Simulation summary

gaseous SiH2(NiPr2), name: (diisopropylamido)dihydridosilicon; ωB97M-V without VV10//ωB97X-D3(BJ); dipole moment 1.88 D
Rh(111) with 1.0 Br per nm² on its terrace, etch step *Rh + *Br → RhBr(g) (the Rh is an adatom, and takes Br from the terrace), 0.99 nm² cell; transition-state theory on RPBE//r2SCAN+rVV10 (remark: not checked against measurements; its electronic state is in doubt; r2SCAN+rVV10's magnetism here may be an artefact; the products lie above the transition state); log10 of the rate constant of crossing the barrier in s⁻¹ (from the start of the path, 25 °C) 10.4; log10 of the rate constant of crossing the barrier in s⁻¹ (from the start of the path, 250 °C) 11.4; log10 of the rate constant of crossing the barrier in s⁻¹ (from the start of the path, 600 °C) 11.9
an antiparallel bilayer of PtSe2 on GaSe in AbbA BaC stacking, sites lettered from the bottom, anions in capitals, strained to a common lattice; optB86b-vdW (remark: not checked against measurements); valence band maximum relative to the vacuum above -5.622 eV; conduction band minimum relative to the vacuum above -4.499 eV
the gas-phase reaction SiBr(CH3)3 → SiBr(CH3)2 + CH3; CCSD(T)//PBE0-D3(BJ) (remark: not checked against measurements); reaction enthalpy at 298 K 384.3 kJ/mol
non-crystalline In–Ga–Zn oxide with [In]:[Ga]:[Zn] = 4:2:3, O atom (bonded to 1 In and 2 Ga; 3.70 Å from the defect) at an O vacancy (charge +2; the missing O was bonded to 1 Ga and 2 Zn; nearest metals Zn at 2.0 Å, Ga at 2.1 Å, Zn at 2.3 Å, In at 3.5 Å and Ga at 3.6 Å); LAK on r2SCAN geometries (remark: such values missed their lab check; a learned potential made the glass); quadrupole coupling C_Q of ¹⁷O 4.15 MHz
amorphous InGaZnO4 cooled from the melt at 270 K/ps, H atom (neighbours Zn at 1.83 Å (which has 5 O), Ga at 2.04 Å (4 O); nearest O at 2.30 and 2.33 Å) with the most spin in its sphere at interstitial H (charge 0; as H on metal; nearest metals Zn at 1.8 Å, Ga at 2.0 Å, Zn at 2.7 Å, In at 3.1 Å and Ga at 3.1 Å); r2SCAN meta-GGA (remark: a learned potential made the glass; the structure isn't a minimum in HSE06; this form is never the stable one in HSE06); isotropic ¹H hyperfine coupling 996 MHz; principal ¹H hyperfine value (smallest in size) 990 MHz; principal ¹H hyperfine value (middle in size) 996 MHz; principal ¹H hyperfine value (largest in size) 1001 MHz
non-crystalline HfO2 with 6.7 surface OH groups per square nanometer, reaction O-H* + RuCpEt(CO)2 → O-RuEt(CO)2* + CpH (RuCpEt(CO)2 = dicarbonyl(cyclopentadienyl)(ethyl)ruthenium), surface cell area 1.19 nm², p = 10 Pa; transition-state theory on HSE06-D3(BJ)//r2SCAN+rVV10 (remark: r2SCAN+rVV10 missed its lab check on sticking probabilities; a higher saddle may lie on the way; one patch of a glass that a learned potential made); log10 of the net rate per site in s⁻¹, ignoring competing reactions (150 °C) -6.2; log10 of the net rate per site in s⁻¹, ignoring competing reactions (250 °C) -5.3; log10 of the net rate per site in s⁻¹, ignoring competing reactions (350 °C) -4.7; log10 of the net rate per site in s⁻¹, ignoring competing reactions (450 °C) -4.3
orthorhombic dinickel silicide (#62), (102) surface, outer planes as cut: Ni/Ni/Si/Si at depths of 0.0/0.5/0.7/0.8 Å, axes: 5.0 × 3.7 × 7.0 Å; optB88-vdW//rev-vdW-DF2 (remark: not checked against measurements); work function 4.9 eV; vs measured: Ni2Si (Pnma): work function 4.9 eV